Within HSE06 ΔSCF on r²SCAN+rVV10 geometries, a C atom (in C5H12CuNO; bonded to 2 H, N and C) of the adsorbed product of the step O-H* + Cu(dmap)2 → O-Cu(dmap)* + Hdmap (dmap = 1-dimethylamino-2-propoxo) on OH-terminated α-cristobalite SiO2(101) bearing 4.9 single Si–OH groups per square nanometer (coverage 0.61 per nm²) (remark: not checked against measurements; the product may have lower forms) is found to have a C 1s BE shift from C with 4 bonded H neighbors in CH4 vapor of 1.13 eV. Within HSE06 ΔSCF on r²SCAN+rVV10 geometries, a C atom (bonded to 2 H, O and C) of intact adsorbed EtOH on AlN(0001), with three F for every four top Al atoms (coverage 1.00 per nm²) (remark: its lab check passed, but had no case like this; the slab has an unscreened polarization field; the slab's own field lowers the top's lines by roughly 0.55 eV against the substrate's; a bond of the surface opens) is found to have a C 1s core ionization energy (relative to the vacuum level of the surface with no adsorbate, calibrated using one experimental peak) of 292.72 eV. Os diffusion via vacancies in ZrC (space group Fm-3m) (on C's site, paired with a vacancy of C) was studied in RPBE on r²SCAN geometries (remark: the same calculation in r2SCAN missed its lab check), where its activation energy of diffusion at a fixed vacancy concentration equals 1.32 eV. A Bi substitutional on B (Bi_B) in HfB2 (space group P6/mmm) was studied in optB86b-vdW on r²SCAN geometries (remark: not checked against measurements; may not be converged with the cell's size), where its Bi impurity formation energy, referenced to bulk Bi and bulk B equals 11.38 eV. Within PBEsol on rescaled r²SCAN geometries, Cl trapped at a vacancy of Si in TaSi2 (space group P6222) (Cl next to 5 Ta and 7 Si, including the vacancy's formation, Cl taken from HCl with release of H2, removed Si referred to the pure element) (remark: not checked against measurements) is found to have a heat of solution without zero-point correction of 3.65 eV and an energy of solution corrected for zero-point vibrations using r2SCAN frequencies of 3.65 eV. the gas-phase dissociation CoCl2(AsH3)⁻ (in loosely held pieces) → CoCl(AsH3)⁻ + Cl was studied in ωB97M-V//ωB97X-D3(BJ) (remark: not checked against measurements; a ground state's spin is unsure; spin-contaminated), where its dissociation energy D_0 equals 5.24 eV. vanadium-doped R3m InGaZnO4 with a dopant concentration of 1.4×10²¹ cm⁻³ (11.1% of the gallium sites) (crystal with Ga and Zn in separate layers, periodic array of neutral dopants, at the undoped r2SCAN lattice, site symmetry m, no spin-orbit coupling) was studied in HSE06 on r²SCAN geometries (remark: not checked against measurements; another form is close in energy, and other methods may prefer it), where its M_tot per dopant equals 2 μB, its local magnetic moment of V equals 1.84 μB and its mag. moment on the atoms bonded to V equals 0.01 μB. Within PBEsol on HSE06 geometries, the F–Y complex (F_O–Y_Zr) in baddeleyite (ZrO2) (charge +1, spin 1/2, on the O site with 3 Zr at a mean 2.09 Å, about C1 symmetry, nucleus: Zr with 7 O at 2.07 to 2.19 Å, 2.16 Å from the atom with the most spin) (remark: the isotropic part lacks core polarization) is found to have an axial hyperfine parameter b of ⁹¹Zr (defined by A∥ = a + 2b) of -0.44 MHz. Within r²SCAN+rVV10, the reaction OH* + MeOH → OMe* + H2O (surface group's replacement) on OH-functionalized amorphous InGaZnO4 (6.9 groups/nm²) (1.16 nm² cell) (remark: one patch of a glass that a learned potential made) is found to have a saddle-point distance R(Ga···O) of the bond formed in the reaction of 1.92 Å, a H-O distance at the transition state (a bond that the reaction forms, shorter of two) of 1.08 Å, a H-O distance at the transition state (a bond that the reaction forms, longer of two) of 1.61 Å, a transition-state O-H bond length, shorter of the two bonds broken of 1.04 Å, a transition-state O-H bond length, longer of the two bonds broken of 1.41 Å and a TS bond length of the scissile Ga-O bond of 1.92 Å. An In atom (bonded to 5 O; 3.72 Å from the defect) at interstitial H (charge +1; as a hydroxyl; nearest metals In at 2.5 Å, In at 2.6 Å, In at 2.7 Å, In at 2.8 Å and In at 2.9 Å) in In2O3 with an amorphous structure was studied in r²SCAN (remark: not checked against measurements; a learned potential made the glass; without the cell's charged background, about 0.2 eV higher per unit of positive charge; with the core hole its sign may differ), where its In 1s XPS binding energy shift (initial-state approximation) referenced to the mean of all In sites in the defect-free film equals -0.07 eV and its initial-state contribution to the In 1s binding energy shift, referenced to the same atom with no defect present equals 0.04 eV. The Si–Si complex (Si_Hf–Si_Hf) in ZrHfO4 (space group Pc) (polar orthorhombic phase, Hf and Zr in alternate (001) planes, charge -1, spin 1/2, about C1 symmetry, nucleus: Si with 5 O at 1.71 to 1.83 Å, part of the defect, 6.45 Å from the atom with the most spin) was studied in PBEsol on HSE06 geometries (remark: this charge is never the stable one; the isotropic part lacks core polarization), where its A_iso(²⁹Si) equals 0.09 MHz and its ²⁹Si anisotropic HFCC A_aniso (A∥ = A_iso + 2A_aniso) equals -0.10 MHz. the reaction Cu(hfac)(vtms)* → Cu(hfac)* + vtms* on Cu(111) (hfac: hexafluoroacetylacetonate, vtms: vinyltrimethylsilane, SiC5H12) was studied in optB88-vdW//rev-vdW-DF2 (remark: the same calculation in rev-vdW-DF2 missed its lab check; only an estimate, as no saddle converged), where its activation barrier relative to the adsorbed reactant equals 0.79 eV and its transition-state energy referenced to the vapour-phase reactant equals -0.78 eV. zinc blende GaN with Be on 4.17% of the cation sites and Sn on 4.17% of the cation sites (stress-free, one quasi-random Ga44Be2Sn2N48 cell) was studied in HSE06 on r²SCAN+rVV10 geometries (remark: not checked against measurements), where its VBO vs. wurtzite phase, anion-site alignment equals 0.03 eV and its CBM offset from the wurtzite phase with alignment at the anions equals -0.22 eV. Within HSE06, the C–Pt complex (C_Si–Pt_Si) in Si (net spin 0 μB at charge 0 and 1 μB at charge -1) (remark: such energies were too low in their lab check) is found to have a vertical luminescence energy for conduction-band electron capture, initial defect charge 0 of 0.09 eV, a vertical photoionisation energy for electron release from charge state -1 of 0.31 eV, a classical (Franck-Condon) emission energy for radiative hole capture at charge -1 of 0.83 eV and an E_opt (vertical), hole photoionization to the valence band from charge 0 of 1.05 eV. Within HISS, a Cu substitutional on Y (Cu_Y) in cubic Y2O3 (on the Y site with 6 O neighbours at a mean 2.28 Å, net spin 1 μB at charge +1 and 2 μB at charge 0, in a metastable form at charge 0) is found to have a mass-weighted lattice relaxation ΔQ between the +1 and 0 charge states of 2.34 amu^½ Å and a peak atomic displacement for the +1/0 charge-state pair of 0.28 Å. Within ωB97M-V/SMD//B3LYP-D4, the first TS of aqueous HCl-mediated Mo-N bond cleavage in the oxidised Mo nitride surface model cluster MoO2(OH)-NHMoO2OH (3 further explicit waters, etchant at 1 mol/L, its parts already together, a path on which the metal first binds the new group; at this point: Mo-Cl forms) is found to have a bond order (Wiberg) of the Mo–N linkage to the departing fragment of 0.60, a central Mo atomic charge (IAO) of 1.90 e, an IAO charge on the leaving N of -0.93 e and a Mo-Cl WBO (bond being formed) of 0.04.